Calculated properties

HSE gives ZrIrGa5 [P4/mmm, No. 123] (remark: without LO-TO splitting) a highest phonon wavenumber at q = 0 (without LO–TO splitting) of 252 1/cm. PET-OMat-S (machine-learned potential) predicts that AlNb2Ru3 [P4/mmm, No. 123] (remark: without LO-TO splitting) has a highest phonon wavenumber at q = 0 (without LO–TO splitting) of 344 1/cm. PET-MAD-S 1.6 (machine-learned potential) predicts that Sr2CuO4 [I4/mmm] (at 8 GPa) (remark: without LO-TO splitting) has a highest phonon wavenumber at q = 0 (without LO–TO splitting) of 640 1/cm. r²SCAN predicts that Fe2Co3Sn [P-3m1, No. 164] (remark: without LO-TO splitting) has a highest phonon wavenumber at q = 0 (without LO–TO splitting) of 284 1/cm. r²SCAN gives Cs5AgCl4 [I4/mmm, No. 139] (same cell size and shape as Cs5AgBr4) (remark: without LO-TO splitting) a highest phonon wavenumber at q = 0 (without LO–TO splitting) of 122 1/cm. PET-OMAD-S (machine-learned potential) predicts that Cd8S6SeTe [R3m] (+2% uniaxial strain along [0001]) (remark: without LO-TO splitting) has a highest phonon wavenumber at q = 0 (without LO–TO splitting) of 286 1/cm. HSE06+D3 gives InTe [P-3m1, No. 164] (remark: without LO-TO splitting) a highest phonon wavenumber at q = 0 (without LO–TO splitting) of 207 1/cm. PBE0-1/3 gives AlAsO4 [F-43m, No. 216] (remark: without LO-TO splitting) a highest phonon wavenumber at q = 0 (without LO–TO splitting) of 1152 1/cm.